First-principles data

r2SCAN on r2SCAN+rVV10 geometries gives reacted AlMe2(OiPr) (split into C4H10AlO (on Mo) and CH3 (on Mo)) on bare Mo(110) (coverage 0.89 per nm²) (remark: other products may be lower) a work function with the adsorbate of 3.68 eV.
r2SCAN on r2SCAN+rVV10 geometries predicts that reacted HfCp2Me2 (split into C11H13Hf (on Ru) and CH3 (on Ru)) on bare Ru(0001) (coverage 0.99 per nm²) (remark: other products may be lower) has a work function with the adsorbate of 3.05 eV.
r2SCAN on r2SCAN+rVV10 geometries gives intact adsorbed ZrCp(NMe2)3 on clean Ir(111) surface (adsorbate coverage of 0.98 per nm²) (remark: at best metastable, as a reacted form is lower) a work function with the adsorbate of 3.38 eV.
r2SCAN on r2SCAN+rVV10 geometries predicts that intact adsorbed Pt(MeCp)Me3 on clean TiN(100) surface (adsorbate coverage of 0.86 per nm²) (remark: partly dissociated, with a bond stretched by over 18%) has a work function with the adsorbate of 3.41 eV.